| compound | system | theory | remark | minimum energy thermochemically required for the reaction at 0 K [eV] |
|---|---|---|---|---|
| the gas-phase ion-pair formation e⁻ + SiF2(OiPr) → SiF(OiPr)⁺ + F⁻ + e⁻ | - | ωB97M-V//ωB97X-D3(BJ) | not checked against measurements | 10.22 |
| the gas-phase dissociative electron attachment e⁻ + AsH2Me → AsH2 + CH3⁻ | - | ωB97M-V//ωB97X-D3(BJ) | not checked against measurements | 2.59 |
| the gas-phase dissociative electron attachment e⁻ + GaH2(PH3) → GaH2⁻ + PH3 | - | r2SCAN-D4//ωB97X-D3(BJ) | not checked against measurements | -0.51 |
| gas-phase DI channel e⁻ + TeO$_2$F → 2e⁻ + TeOF⁺ + O | - | r2SCAN-D4//ωB97X-D3(BJ) | not checked against measurements | 12.13 |
| gas-phase dissociative ionization e⁻ + TaCl4(NHtBu) → TaCl4⁺ + NHtBu + 2 e⁻ | - | PBE0-D3(BJ)//ωB97X-D3(BJ) | not checked against measurements | 10.53 |
| gas-phase negative ion formation via e⁻ + ReI$_2$ → ReI + I⁻ | - | ωB97M-V//ωB97X-D3(BJ) | not checked against measurements; a ground state's spin is unsure | 0.43 |
| gas-phase dissociative ionization e⁻ + Al(tBu)Cl2 → AlCl2 + tBu⁺ + 2 e⁻ | - | B2GP-PLYP-D3(BJ)//ωB97X-D3(BJ) | not checked against measurements | 9.69 |
| gas-phase dissociative ionization e⁻ + TeMeCl → TeMe⁺ + Cl + 2 e⁻ | - | PBE0-D3(BJ)//ωB97X-D3(BJ) | not checked against measurements | 10.97 |
| gas-phase dissociative electron attachment e⁻ + ZnEt(OtBu) → Zn(OtBu) + C2H5⁻ | - | ωB97M-V//ωB97X-D3(BJ) | not checked against measurements | 3.23 |
| gas-phase ion-pair formation e⁻ + AlCl(NHMe) → AlCl⁻ + NHMe⁺ (rearranged) + e⁻ | - | ωB97M-V//ωB97X-D3(BJ) | not checked against measurements | 7.91 |
| the gas-phase dissociative electron attachment e⁻ + ZrCl2(OH) → ZrCl2 + OH⁻ | - | B2GP-PLYP-D3(BJ)//ωB97X-D3(BJ) | not checked against measurements | 3.98 |
| formation of the SiFClBr⁺/Cl⁻ ion pair in electron collisions with free SiFCl$_2$Br molecules | - | CCSD(T)//ωB97X-D3(BJ) | not checked against measurements | 9.23 |
| gas-phase dissociative electron attachment e⁻ + Si(nPr)F3 → SiF3⁻ + nPr | - | ωB97M-V//ωB97X-D3(BJ) | not checked against measurements | 1.72 |
| electron-impact fragmentation of GeF(OH)$_3$ gas into the positive ion GeF(OH)$_2$⁺ and the negative ion OH⁻ | - | PBE0-D3(BJ)//ωB97X-D3(BJ) | not checked against measurements | 11.13 |
| gas-phase dissociative ionization e⁻ + TaCl(NMe2) → Ta(NMe2)⁺ + Cl + 2 e⁻ | - | ωB97M-V//ωB97X-D3(BJ) | not checked against measurements; a ground state's spin is unsure; spin-contaminated | 11.72 |
| gas-phase dissociative electron attachment e⁻ + MoCl3(NCMe) → MoCl2(NCMe)⁻ + Cl | NCMe: acetonitrile | ωB97M-V//ωB97X-D3(BJ) | not checked against measurements; a ground state's spin is unsure | 1.32 |